Computed values

At the B3LYP-D4/C-PCM with 12 explicit outer waters level, [Ni(HO2)2(H2O)4]⁰(aq) (octahedral, triplet, ligand bound by 2 O, protonated at O ×2; ligand, in any protonation state: peroxide) shows a mean bond length from Ni to the ligand's O of 2.063 Å, a mean bond length from Ni to water of 2.123 Å, a number of hydrogen bonds donated to the outer waters of 8 and a number of hydrogen bonds accepted from the outer waters of 8.
At the B3LYP-D4/C-PCM with 12 explicit outer waters level, aqueous [Ni(NO3)(H2O)5]⁺ (octahedral, triplet, ligand bound by 1 O; ligand, in any protonation state: nitrate) shows a mean bond length from Ni to the ligand's O of 2.148 Å, a mean bond length from Ni to water of 2.088 Å, a number of hydrogen bonds donated to the outer waters of 9 and a number of hydrogen bonds accepted from the outer waters of 5.